{"compound": "CsKAu₂Cl₈", "space_group": "C2, No. 5", "system": "1 + 1 superlattice", "method": "PET-OMAD-S+D3(BJ) (machine-learned potential)", "ΘD (elastic) [K]": 122.0}